First-principles data

compound	symmetry	system	theory	remark	relaxation volume in charge state +3 with the Fermi level at the valence band maximum [Å³]	relaxation volume ΔV$_{rel}$ of the +3 charge state, Fermi energy at the conduction band edge [Å³]
rutile GeO2	P42/mnm	interstitial Ta, in the lowest form on its migration path	DD-r2SCAN	a rival form or path lies close; not checked against measurements	31.3	56.4